{"compound": "La₄RhIn", "space_group": "#15", "system": "(001) surface plane, d_slab = 5.6 Å", "method": "r2SCAN meta-GGA", "D(E) averaged from about 0.2 eV below to about 0.2 eV above EF [states/eV per atom]": 1.155}
{"compound": "ScZr₂P", "space_group": "#63", "system": "(001) surface plane, d_slab = 12.5 Å", "method": "MS-PBEl", "D(E) averaged from about 0.2 eV below to about 0.2 eV above EF [states/eV per atom]": 0.931}
{"compound": "MnAuZn₂", "space_group": "#119", "system": "(100) surface plane, d_slab = 4.0 Å", "method": "vdW-DF2", "D(E) averaged from about 0.2 eV below to about 0.2 eV above EF [states/eV per atom]": 0.675, "largest local magnetic moment (spin contribution) [Bohr magnetons]": 4.108}
{"compound": "CoPt5Ni4", "space_group": "P4/mmm", "method": "HSE06 hybrid DFT", "D(E) averaged from about 0.2 eV below to about 0.2 eV above EF [states/eV per atom]": 0.382, "electron spin polarization in an energy window around EF [%]": -44.06, "largest local magnetic moment (spin contribution) [Bohr magnetons]": 2.364}
{"compound": "CrMn₂C", "space_group": "#63", "system": "(110) surface plane, d_slab = 5.1 Å", "method": "r2SCAN meta-GGA", "remark": "doubtful", "D(E) averaged from about 0.2 eV below to about 0.2 eV above EF [states/eV per atom]": 0.394, "electron spin polarization in an energy window around EF [%]": 61.09, "largest local magnetic moment (spin contribution) [Bohr magnetons]": 3.797}
{"compound": "CaIn2Ga2", "space_group": "I4/mmm", "system": "(100) surface, 4.6 Å film", "method": "DFT (PBEsol)", "remark": "doubtful", "D(E) averaged from about 0.2 eV below to about 0.2 eV above EF [states/eV per atom]": 0.537}
{"compound": "Rh₄CuAl₅", "space_group": "#123", "system": "(101) surface plane, d_slab = 11.6 Å", "method": "r2SCAN meta-GGA", "D(E) averaged from about 0.2 eV below to about 0.2 eV above EF [states/eV per atom]": 0.386}
{"compound": "Mg₅Bi", "space_group": "#155", "system": "(101̄0) surface plane, d_slab = 4.8 Å", "method": "r2SCAN meta-GGA", "remark": "doubtful", "D(E) averaged from about 0.2 eV below to about 0.2 eV above EF [states/eV per atom]": 0.347}
{"compound": "MoVS3Se", "space_group": "Cm", "system": "sheet, 1 layer", "method": "HSEsol", "D(E) averaged from about 0.2 eV below to about 0.2 eV above EF [states/eV per atom]": 0.326}
{"compound": "ordered Rb₀.₅K₀.₅PtO₂", "space_group": "#38", "system": "(010) surface plane, d_slab = 4.7 Å", "method": "DFT (PBEsol)", "D(E) averaged from about 0.2 eV below to about 0.2 eV above EF [states/eV per atom]": 0.513}
{"compound": "ZrIn₂", "system": "(001)-oriented film, slab thickness of about 14 Å", "method": "DFT-LDA", "D(E) averaged from about 0.2 eV below to about 0.2 eV above EF [states/eV per atom]": 0.407}
{"compound": "ZrTi₂Nb₂N₅", "space_group": "#107", "system": "(110) surface plane, d_slab = 4.4 Å", "method": "HSEsol", "D(E) averaged from about 0.2 eV below to about 0.2 eV above EF [states/eV per atom]": 0.288}
{"compound": "MoPd₅", "space_group": "#65", "system": "(010) surface plane, d_slab = 5.8 Å", "method": "r2SCAN meta-GGA", "D(E) averaged from about 0.2 eV below to about 0.2 eV above EF [states/eV per atom]": 1.009}
{"compound": "TaNb₂Ge₆", "space_group": "#21", "system": "(001) surface plane, d_slab = 6.7 Å", "method": "r2SCAN meta-GGA", "D(E) averaged from about 0.2 eV below to about 0.2 eV above EF [states/eV per atom]": 0.871}
{"compound": "Mg₅YAg₆", "space_group": "#10", "system": "(001) surface plane, d_slab = 21.3 Å", "method": "DFT (PBEsol)", "D(E) averaged from about 0.2 eV below to about 0.2 eV above EF [states/eV per atom]": 0.391}
{"compound": "Mg3PdAu", "space_group": "Cmcm", "system": "(110) surface, 9.0 Å film", "method": "r2SCAN meta-GGA", "remark": "doubtful", "D(E) averaged from about 0.2 eV below to about 0.2 eV above EF [states/eV per atom]": 0.396}
{"compound": "Ru₂Rh₃Pt₄", "space_group": "#12", "method": "mBEEF", "D(E) averaged from about 0.2 eV below to about 0.2 eV above EF [states/eV per atom]": 1.164}
{"compound": "U₂W", "space_group": "#139", "method": "r²SCAN+SOC", "D(E) averaged from about 0.2 eV below to about 0.2 eV above EF [states/eV per atom]": 2.165, "mean Fermi velocity ⟨vF⟩ [10⁵ m/s]": 2.135}
{"compound": "ZrCo2Al", "space_group": "Fm-3m", "system": "(110) surface, 10.6 Å film", "method": "rVV10", "remark": "doubtful", "D(E) averaged from about 0.2 eV below to about 0.2 eV above EF [states/eV per atom]": 0.668}
{"compound": "TiMo₃", "space_group": "#71", "system": "(010) surface plane, d_slab = 6.6 Å", "method": "DFT (PBEsol)", "D(E) averaged from about 0.2 eV below to about 0.2 eV above EF [states/eV per atom]": 1.271}
{"compound": "Fe₂Co₃", "space_group": "#166", "method": "DFT-LDA", "D(E) averaged from about 0.2 eV below to about 0.2 eV above EF [states/eV per atom]": 0.964, "electron spin polarization in an energy window around EF [%]": -57.43, "largest local magnetic moment (spin contribution) [Bohr magnetons]": 2.539, "magnetocrystalline anisotropy K per atom (K > 0 for an easy axis) [meV/atom]": 0.003, "Ku [MJ/m³]": 0.049, "orbital magnetic moment of the most magnetic element [Bohr magnetons]": 0.053}
{"compound": "CaNiGe", "space_group": "#129", "system": "(100) surface plane, d_slab = 10.3 Å", "method": "DFT (PBEsol)", "D(E) averaged from about 0.2 eV below to about 0.2 eV above EF [states/eV per atom]": 0.801}
{"compound": "HfPt₂Au", "system": "(110)-oriented film, ≈12 Å thick, Au → Pd substitution at the outermost Au sites", "method": "DFT (PBEsol)", "D(E) averaged from about 0.2 eV below to about 0.2 eV above EF [states/eV per atom]": 0.342}
{"compound": "TiIn₃", "space_group": "#139", "system": "(100) surface plane, d_slab = 4.2 Å", "method": "DFT-LDA", "remark": "doubtful", "D(E) averaged from about 0.2 eV below to about 0.2 eV above EF [states/eV per atom]": 1.119}